With DFT-r2SCAN, we obtain for neutral nitrogen in an interstitial position (N_i) in Sr3GaO (Pm-3m, No. 221) (40 atoms/cell) a density of states within about 0.4 eV of the Fermi level of 0.605 states/eV per atom.
With DFT-HSE06, we obtain for Ru a density of states within about 0.4 eV of the Fermi level of 0.629 states/eV per atom.
Calculations on MgY2Ni9 (R3m) with vdW-DF-cx yield a density of states within about 0.4 eV of the Fermi level of 1.085 states/eV per atom, a spin polarisation near the Fermi level of -1.24 % and a largest spin moment on one atom of 0.018 μB.
With DFT-PBEsol, we obtain for a neutral tellurium antisite on the bismuth site (Te_Bi) in In4BiTe3 (I4/mmm, No. 139) (32 atoms/cell) a density of states within about 0.4 eV of the Fermi level of 0.376 states/eV per atom.
With BEEF-vdW, we obtain for indium incorporated on the scandium sublattice (In_Sc) in NiAs-type ScTe (P6_3/mmc, No. 194) (1 in every 18 substituted) a density of states within about 0.4 eV of the Fermi level of 0.842 states/eV per atom.
With DFT (LDA), we obtain for nickel incorporated on the palladium sublattice (Ni_Pd) in a sheet of FePd2O6 (1 in every 8 substituted) a density of states within about 0.4 eV of the Fermi level of 0.425 states/eV per atom, a spin polarisation near the Fermi level of -95.51 %, a net spin moment of the cell of 8 μB and a largest spin moment on one atom of 1.687 μB.
Calculations on copper incorporated on the platinum sublattice (Cu_Pt) (site 3 of 4) in Ti2Pt9Pd (P4/mmm, No. 123) (1 in every 18 substituted) with DFT-PBEsol yield a density of states within about 0.4 eV of the Fermi level of 0.708 states/eV per atom.
With MGGAC, we obtain for CaPd3Au2 (P6/mmm, No. 191) a density of states within about 0.4 eV of the Fermi level of 0.478 states/eV per atom.
With DFT-HSE06, we obtain for a neutral vacant carbon site (Va_C) in Mo5Ge3C (P6_3/mcm, No. 193) (36 atoms/cell) a density of states within about 0.4 eV of the Fermi level of 0.603 states/eV per atom.
Calculations on platinum incorporated on the nickel sublattice (Pt_Ni) (next to 6 Al and 7 Ni) in Ni5Al3 (Cmmm, No. 65) (1 in every 20 substituted) with DFT (LDA) yield a density of states within about 0.4 eV of the Fermi level of 0.442 states/eV per atom.
With DFT-r2SCAN, we obtain for a neutral vacant hafnium site (Va_Hf) in HfPt2Si2 (I4/mmm, No. 139) (25 atoms/cell) a density of states within about 0.4 eV of the Fermi level of 0.501 states/eV per atom.
Calculations on A15 Nb3Ir with vdW-DF3-opt2 yield a density of states within about 0.4 eV of the Fermi level of 0.789 states/eV per atom.
Calculations on a neutral Sb vacancy in CrPt6Sb (P4/mmm) (32-atom cell) with TM yield a density of states within about 0.4 eV of the Fermi level of 0.978 states/eV per atom, a spin polarisation near the Fermi level of 40.79 % and a largest spin moment on one atom of 2.856 μB.
Calculations on Ni2Cu2Al3 (I4mm, No. 107) with r²SCAN+rVV10 yield a density of states within about 0.4 eV of the Fermi level of 0.338 states/eV per atom.
Calculations on germanium incorporated on the aluminum sublattice (Ge_Al) (next to 6 Ag and 4 Al) in YAg7Al5 (C2, No. 5) (1 in every 10 substituted) with DFT-r2SCAN yield a density of states within about 0.4 eV of the Fermi level of 0.284 states/eV per atom.
Calculations on Hf4SnGe (P4/mcc) with DFT-PBEsol yield a density of states within about 0.4 eV of the Fermi level of 0.485 states/eV per atom, a shear modulus (Hill average) of 79.92 GPa, a Young's modulus (Hill average) of 199.5 GPa, an elastic constant C11 of 216.6 GPa, an elastic constant C12 of 91.07 GPa and an elastic constant C13 of 82.32 GPa.